According to DD-r²SCANH with spin-orbit coupling, CdCu<sub>2</sub>S<sub>4</sub>Si (space group Pmn2<sub>1</sub>) has an excess of the least direct gap over the band gap by DD-r2SCANH of 0.00 eV.
According to DFT-r2SCAN, As<sub>2</sub>KPt<sub>2</sub>Y (space group P6<sub>3</sub>/mmc) has a formation energy of -0.98 eV/atom.
According to r²SCAN+U, F<sub>12</sub>V<sub>5</sub> (space group P312) has a volume of 12.0 Å³/atom.
At the r²SCAN+rVV10 level, SbSe (space group P-3m1) shows a volume of 28.1 Å³/atom.
According to HSEsol, Al<sub>2</sub>BeS<sub>4</sub> (space group Fd-3m) has a volume of 16.1 Å³/atom.
According to r²SCAN+U, FeLaMoO<sub>6</sub> (space group C2/m) has a density of 5.46 g/cm³ and an energy above competing phases of 49 meV/atom.
At the r²SCAN+rVV10 level, AgP<sub>2</sub>S<sub>6</sub>Sc (space group P-31c) shows a formation energy of -0.79 eV/atom.
According to DFT-r2SCAN, ZrTiSi (space group P4/nmm) has a calculated band gap of 0.00 eV.
According to r²SCAN+rVV10, Br<sub>2</sub>HoO<sub>2</sub>Sc (space group Amm2) has a shear modulus of 27.2 GPa and a Young's modulus of 67.5 GPa.
According to DFT-PBE, Ni<sub>5</sub>Sn<sub>4</sub>Zr<sub>4</sub> (space group R3m) has a formation energy of -0.61 eV/atom.
At the DFT-PBE level, Se<sub>9</sub>Sn (space group C2) shows a net magnetic moment of 0.00 μB/atom.
At the G₀W₀@r²SCAN (with r²SCAN's spin-orbit coupling added) level, Li2In2GeSe6 (space group Cc) shows a calculated least direct gap by G0W0 with spin-orbit coupling of 2.66 eV and a calculated excess of the least direct gap over the band gap by G0W0 with spin-orbit coupling of 0.00 eV.
At the DFT-r2SCAN level, AuLaSn (space group P-6m2) shows a bulk modulus of 55 GPa.
At the r²SCAN+U level, CsF<sub>6</sub>FePd (space group Imma) shows a formation energy of -2.38 eV/atom.
According to r²SCAN, static, by perturbation theory, high-temperature CCuN has a powder's static d of 6.35 pm/V and a largest static d for like polarisations of 13.40 pm/V.
According to HSE06+D3, PtS (space group P4<sub>2</sub>/mmc) has a calculated band gap of 1.67 eV. In the lab, it shows a band gap of 0.64 eV (thermal gap).